Ag-Ni-Al compound AgNi2Al in F-43m, at 6 GPa; PBEsol; atomic volume 12.3 Å^3/atom
ScGe2TaO6 in Fm-3m; LDA; formation energy per atom -2.30 eV per atom
HfReS2Se2, 2D sheet; PBEsol; theoretical band-gap energy 0.00 eV
tungsten molybdenum sulfide (WMo3S8) in Imm2; GFN1-xTB (tight binding) (remark: doubtful: it relaxed to a cell whose proportions differ from the given one's by over 8%); theoretical minimum direct band gap 1.249 eV
γ-InSe in R3m, -0.8% uniaxial strain along [11-20]; HSE06+D3(BJ)-ATM (remark: doubtful: it includes the strain energy of another functional's geometry); strain energy -0.573 meV/atom
Sn2Ge2SSeTe2 in Pm; LDA; theoretical minimum direct band gap 0.366 eV
praseodymium nickel carbide (PrNi4C4) in P42/n; PBE; atomic volume 10.6 Å^3/atom
LaAgO2 in R-3m, on the lattice of LuAgO2; r2SCAN (remark: doubtful); electron effective mass 0.54 m_e
Zn2SbBr in P3m1; PBE+D3(BJ); atomic volume 28.8 Å^3/atom
Fe2Zn4GeSi in P-3m1; PBE; maximum local spin moment 2.250 μB
Sn6S5Se in Amm2, at 0.5 GPa; PBEsol; unit-cell parameter a 12.18 Å; b 4.054 Å; c-axis lattice parameter 11.28 Å; crystallographic density Dx 5.673 g/cm³; mean distance to the closest neighbouring atom 2.612 Å; shortest Se nearest-neighbour distance 2.726 Å
titanium vanadium oxide (Ti3VO8) in C222, -2% uniaxial strain along [100]; PBEsol; net spin moment 0.08 μ_B/atom
2H-MoTe2 in P63/mmc; r²SCAN+rVV10; electron effective mass 0.51 m_e
zirconium hafnium silicide (ZrHfSi2) in Pm, on the lattice of ZrTiSi2; PBEsol; density of states within about 0.4 eV of the Fermi energy 0.264 states/eV per atom
Pd8Ge3Si in Pmm2, on the lattice of Ni8Ge3Si; LAK; density of states within about 0.4 eV of the Fermi energy 0.295 states/eV per atom
lithium scandium oxide (LiScO2) in P41212; PBEsol; formation energy per atom -2.92 eV per atom